DFT results

With DFT-HSE06, we obtain for Y2TaNbSi2 (P-4m2) an average DOS within approximately ±0.2 eV of the Fermi level of 0.859 states/eV per atom.

With WC, we obtain for monoclinic Na2TiCrTe4 (P2/m, #10) (remark: doubtful) an average DOS within approximately ±0.2 eV of the Fermi level of 0.433 states/eV per atom.

With DFT-PBEsol, we obtain for tetragonal BaPtIrGe2 (I-4m2, #119) an average DOS within approximately ±0.2 eV of the Fermi level of 0.420 states/eV per atom.

Calculations on orthorhombic Ti3Mo (Cmmm, #65) with DFT (LDA) yield an average DOS within approximately ±0.2 eV of the Fermi level of 1.499 states/eV per atom.

Calculations on In4NP3 (R3m) (+2% biaxial strain in the (0001) plane) with r2SCAN+SOC (remark: doubtful: the average over energy may be far from the value at the Fermi level itself, and can even change the other way) yield an average DOS within approximately ±0.2 eV of the Fermi level of 0.039 states/eV per atom.

Calculations on orthorhombic VPd (Pmma, #51) (ε = +1.5% along [100], all other strain components zero) with DFT-r2SCAN yield an average DOS within approximately ±0.2 eV of the Fermi level of 1.230 states/eV per atom, a mean Fermi velocity ⟨v_F⟩ of 2.846 10⁵ m/s, an energy difference ΔE with respect to the unstrained lattice of 3.540 meV atom⁻¹ and a uniaxial stress (tension positive) of 5.038 GPa.

Calculations on trigonal In2NAs (P3m1, #156) (+3% biaxial strain in (10-10), no Poisson relaxation) with rSCAN yield an average DOS within approximately ±0.2 eV of the Fermi level of 0.182 states/eV per atom and a mean Fermi velocity ⟨v_F⟩ of 3.707 10⁵ m/s.

With DFT-PBEsol, we obtain for orthorhombic TiIr (Cmmm, #65) (ε_biax = -0.75% in the (001) plane) an average DOS within approximately ±0.2 eV of the Fermi level of 0.767 states/eV per atom, a mean Fermi velocity ⟨v_F⟩ of 3.778 10⁵ m/s, an energy difference ΔE with respect to the unstrained lattice of 2.359 meV atom⁻¹ and a mean in-plane stress σ_∥ (positive = tensile) of -3.477 GPa.

With SG4, we obtain for monoclinic Sn5GeSi3C (Cm, #8) (at p = 1 GPa) an average DOS within approximately ±0.2 eV of the Fermi level of 0.069 states/eV per atom.

With HISS, we obtain for tetragonal Rh2PdAl (P4/mmm, #123) an average DOS within approximately ±0.2 eV of the Fermi level of 0.447 states/eV per atom and a mean Fermi velocity ⟨v_F⟩ of 6.360 10⁵ m/s.

Calculations on orthorhombic Rh2Ni2Mg3In (Fmmm, #69) (ε_biax = +3% in the (100) plane) with DFT-HSE06 yield an average DOS within approximately ±0.2 eV of the Fermi level of 0.190 states/eV per atom, an energy difference ΔE with respect to the unstrained lattice of 16.47 meV atom⁻¹ and a mean in-plane stress σ_∥ (positive = tensile) of 5.923 GPa.

With MS-PBEl, we obtain for trigonal Au2CrO2 (P-3m1, #164) (ε_biax = -0.5% in the (0001) plane) (remark: doubtful) an average DOS within approximately ±0.2 eV of the Fermi level of 0.374 states/eV per atom.